Calculated properties

crystal, space group, system, theory, remark, result
InMoHf2, P4/mmm, under 2 GPa pressure, SCAN, -, density of states within about 0.2 eV of the Fermi energy 0.496 states/eV per atom; average Fermi velocity 4.538 10⁵ m/s
Au3Mg2Sb, P-3m1, lattice fixed to that of Mg2Ir3Sb, DFT (r2SCAN), -, density of states within about 0.2 eV of the Fermi energy 0.256 states/eV per atom; directionally averaged bare plasma frequency 6.450 eV; in-plane Drude plasma frequency 6.239 eV; c-axis unscreened plasma energy 6.853 eV; orientation-averaged ρλ product 12.00 10⁻¹⁶ Ω m²; resistivity–mean free path product in the basal plane 12.50 10⁻¹⁶ Ω m²
ordered Y3Al0.5Ga0.5N, Fm-3m, "+2.25% shear, axes [110] and [001]", TM, -, density of states within about 0.2 eV of the Fermi energy 0.397 states/eV per atom; elastic strain energy 2.221 meV atom⁻¹; shear stress 1.478 GPa
PbTiZrN2, Cmcm, lattice fixed to that of ZrTiPbO2, hybrid DFT (HSE06), -, density of states within about 0.2 eV of the Fermi energy 0.258 states/eV per atom
Ti5Sc, P-62m, lattice fixed to that of ScHf5, LAK, -, density of states within about 0.2 eV of the Fermi energy 1.230 states/eV per atom
ZrNiCuAl, F-43m, -, HISS, -, density of states within about 0.2 eV of the Fermi energy 0.262 states/eV per atom; average Fermi velocity 5.652 10⁵ m/s
CdZr2Al, P4/mmm, -, hybrid DFT (HSE06), -, density of states within about 0.2 eV of the Fermi energy 0.462 states/eV per atom; average Fermi velocity 6.118 10⁵ m/s
In2B3As2Sb3, R3m, -, hybrid DFT (HSE06), -, density of states within about 0.2 eV of the Fermi energy 0.152 states/eV per atom
GaPdHf, P-6m2, -, MS2, doubtful: the cell isn't fully relaxed, density of states within about 0.2 eV of the Fermi energy 0.882 states/eV per atom; average Fermi velocity 3.308 10⁵ m/s
Ir3Nb, Pm-3m, under 2 GPa pressure, TM, -, density of states within about 0.2 eV of the Fermi energy 0.362 states/eV per atom; average Fermi velocity 6.247 10⁵ m/s
YScAg4, C2/m, -, vdW-DF-cx, -, density of states within about 0.2 eV of the Fermi energy 0.409 states/eV per atom
WC-type ZrSe, -, -, hybrid DFT (HSE06), -, density of states within about 0.2 eV of the Fermi energy 0.072 states/eV per atom
WVSi2C4, P3m1, -, DFT (r2SCAN), -, density of states within about 0.2 eV of the Fermi energy 0.381 states/eV per atom
Co2HfGa, P4/mmm, +1.5% biaxial strain in the (001) plane, DFT-PBEsol, -, density of states within about 0.2 eV of the Fermi energy 0.916 states/eV per atom; average Fermi velocity 2.381 10⁵ m/s; average in-plane stress (tensile positive) 2.200 GPa
VPd2Au, P4/mmm, "+1.5% uniaxial strain along [100], other dimensions held", hybrid DFT (HSE06), -, density of states within about 0.2 eV of the Fermi energy 0.691 states/eV per atom; average Fermi velocity 4.612 10⁵ m/s; elastic strain energy 2.169 meV atom⁻¹; uniaxial stress σ (positive in tension) 3.414 GPa
tetragonal YC2, I4/mmm, -, DFT-PBEsol, -, density of states within about 0.2 eV of the Fermi energy 0.253 states/eV per atom; average Fermi velocity 9.392 10⁵ m/s